First-principles data

Within GGA-PBE, an atomically thin sheet of ZrSSe is found to have an ionization energy of 5.79 eV.